Calculated properties

1. ordered In₀.₆₂₅Al₀.₂₅Ga₀.₁₂₅Te in C2, no. 5: r2SCAN meta-GGA mh* (harmonic average over directions) 0.289 m_e
2. ordered MoS₁.₅Se₀.₅ in P2/m, no. 10: DFT-LDA mh* (harmonic average over directions) 0.759 m_e
3. magnesium germanium nitride in P3m1, no. 156: GLLB-SC (remark: doubtful) mh* (harmonic average over directions) 0.752 m_e
4. ordered ZnSn₀.₅Si₀.₅N₂ in Pc, no. 7: DFT (PBE) mh* (harmonic average over directions) 0.925 m_e
5. Ca₄SiBr₄ in P4̄3m, no. 215: DFT (PBEsol) mh* (harmonic average over directions) 0.488 m_e
6. boric oxide in R3̄c, no. 167, ultrathin sheet, number of layers: 4: DFT-LDA mh* (harmonic average over directions) 1.270 m_e
7. Al₄In₂P₃As₃ in Cm, no. 8: DFT (PBEsol) mh* (harmonic average over directions) 0.227 m_e
8. Cs4SnGeICl11 in Cm: r2SCAN meta-GGA mh* (harmonic average over directions) 1.376 m_e, E_mix (ref. Cs₄SnGeCl₁₂ and Cs₄SnGeI₁₂, both R3̄m) 9.229 meV/atom
9. ScSbSe₂Te in R3m, no. 160: SCAN mh* (harmonic average over directions) 0.172 m_e
10. H₄MnO₂BrCl in Cm, no. 8: DFT-LDA (remark: not the ground state; doubtful) mh* (harmonic average over directions) 1.979 m_e
11. ordered Zn₀.₅Cd₀.₅SnO₃ in R3, no. 146: r2SCAN meta-GGA mh* (harmonic average over directions) 2.705 m_e, arithmetic mean of the Voigt and Reuss shear moduli 48.43 GPa, Hill Young's modulus EH 131.6 GPa, highest Γ-point phonon frequency of the simulation cell 629.4 cm^-1, E_mix (ref. CdSnO₃ and ZnSnO₃, both R3̄) 9.557 meV/atom, VRH Poisson's ratio 0.358
12. Ga₄Al₂As₅P in P1, no. 1: MS2 mh* (harmonic average over directions) 0.239 m_e
13. ZnSnBr6 in R3: DFT-LDA (remark: doubtful) mh* (harmonic average over directions) 1.132 m_e
14. MgGe₂O₅ in P1̄, no. 2: r2SCAN meta-GGA (remark: doubtful) mh* (harmonic average over directions) 2.918 m_e
15. ordered GaTe₀.₅Se₀.₅ in P3̄m1, no. 164: DFT-LDA (remark: doubtful: the gap is so narrow that the bands may be inverted) mh* (harmonic average over directions) 0.074 m_e
16. ordered Cd₀.₅Zn₀.₅Se₀.₂₅Te₀.₇₅ in Pmm2, no. 25: WC mh* (harmonic average over directions) 0.158 m_e
17. SnGeSi2O8 in P1: BLYP (remark: doubtful) mh* (harmonic average over directions) 3.457 m_e
18. SnGeSi₄ in Imm2, no. 44: GLLB-SC mh* (harmonic average over directions) 0.176 m_e
19. Sb2SSeTe in R3m: DFT-LDA mh* (harmonic average over directions) 0.184 m_e
20. yttrium orthoniobate in P2₁, no. 4: DFT (PBEsol) mh* (harmonic average over directions) 1.927 m_e
21. NaLiPtH4 in I-4m2: DFT (PBE) (remark: doubtful) mh* (harmonic average over directions) 1.835 m_e
22. ordered In₀.₈Al₀.₂P₀.₄As₀.₆ in C2, no. 5: DFT (PBE) mh* (harmonic average over directions) 0.118 m_e
23. K₉Te₃HF₂ in P3̄m1, no. 164: DFT (PBEsol) mh* (harmonic average over directions) 0.820 m_e, E_mix (ref. K₃TeF and K₃TeH, both Pm3̄m) -0.054 meV/atom
24. Sb4S3Se3 in P2/m, sheet, 3 layers: r2SCAN+D3(BJ) mh* (harmonic average over directions) 1.192 m_e
25. Hf₂ZrSnO₈ in Cm, no. 8: DFT (PBE) (remark: doubtful) mh* (harmonic average over directions) 3.345 m_e
26. ordered BiSeI₀.₅Br₀.₅ in Pmn2₁, no. 31: DFT (PBEsol) mh* (harmonic average over directions) 0.713 m_e
27. LaYTaNbO₈ in P2, no. 3: DFT (PBE) mh* (harmonic average over directions) 2.232 m_e, E_mix (ref. LaYTa₂O₈ and LaYNb₂O₈, both P2) 1.201 meV/atom
28. Na₃AuO in Pm3̄m, no. 221: DFT (PBE) mh* (harmonic average over directions) 0.662 m_e
29. ordered Bi₂Zn₀.₅Cd₀.₅S₄ in I4̄, no. 82: PBE+D3 mh* (harmonic average over directions) 0.952 m_e, E_mix (ref. Bi₂CdS₄ and Bi₂ZnS₄, both I4̄2d) 4.242 meV/atom
30. ordered In₀.₅Ga₀.₅S in R3m, no. 160: SCAN mh* (harmonic average over directions) 0.382 m_e
31. antimony tritelluride in Pnma, no. 62: DFT-LDA mh* (harmonic average over directions) 0.868 m_e; vs experiment: Sb2Te3 (R-3m): hole mass = 0.34 m_e (300 K)
32. SrCaPb2Ti4O12 in I4/mmm: rVV10 (remark: doubtful) mh* (harmonic average over directions) 1.465 m_e